Computed values

Calculations on a neutral B vacancy in hP16-WB3 [P63/mmc] (48-atom cell, B-rich) with DFT-PBEsol yield an energy of formation of 2.4 eV. Calculations on the V(Fe)⁰ defect in LaFeCoB₂ [I-4m2] (25-atom host supercell) with r2SCAN+rVV10 yield an average DOS within approximately ±0.4 eV of the Fermi level of 0.561 states/eV per atom. Calculations on ordered Hf₀.₅Zr₁.₅SnN [P3m1] with r2SCAN+SOC (remark: doubtful) yield an average DOS within approximately ±0.4 eV of the Fermi level of 0.458 states/eV per atom. With HISS, we obtain for YCu3Ga2 [P63/mmc] a calculated energy gap of 0.0 eV. Calculations on neutral vanadium on the Te site (site 5 of 5) in ordered MoVS₁.₅Te₂.₅ [P3m1] (36-atom host supercell) with PBEsol+DMFT yield a max. long-lived d moment (PM state) of 0.897 μ_B and a maximum instantaneous local moment of a d shell of 2.131 μ_B. Calculations on the ZrCoC (10-10) surface [P-62m] (20.6 Å thick film) with HSE12s (remark: doubtful) yield a workfunction of 2.9 eV. Calculations on BaRuIrGe₂ [I-4m2] with DFT-r2SCAN yield an enthalpy of formation of -0.6 eV atom⁻¹. Calculations on ordered Mg₀.₂Cd₀.₈S₀.₆Se₀.₄ [Cm] with DFT-HSE06 yield a calculated largest gap near EF of 1.754 eV and a calculated HOMO-LUMO gap of 1.754 eV. With DFT-r2SCAN, we obtain for the PdNi₅ (10-10) surface [P-62m] (3.8 Å thick film) (remark: doubtful: it includes the strain energy of another functional's geometry) a surface energy σ of 2.2 J/m^2. Calculations on LiZrRhSn [F-43m] with DFT-r2SCAN yield a lattice constant a of 6.442 Å. Calculations on a two-dimensional (2D) nanosheet of VMoNbS₆ [Cm] (number of layers: 2) with DFT (LDA) (remark: doubtful) yield a workfunction of 6.1 eV. Calculations on a (100) surface slab of Ba₂Ag (thickness: approx. 12 Å) with DFT-PBEsol yield a workfunction of 2.7 eV. Calculations on the Ta₃W₄Cr (110) surface [P4/mmm] (6.7 Å thick film) with DFT-PBEsol yield a workfunction of 4.8 eV. With PET-OMat-S (machine-learned potential), we obtain for La₂Cr₂CSi₂ [I4/mmm] an atomic volume of 19 Å³/atom. Calculations on a two-dimensional (2D) nanosheet of Ca₂MnBr₆ [C2/m] (1-layer slab) with rVV10 yield a cleavage energy of 0.2 J/m^2. With rMS-RPBEl, we obtain for CaY₂In₉ [P4/mmm] an average DOS within approximately ±0.4 eV of the Fermi level of 0.453 states/eV per atom.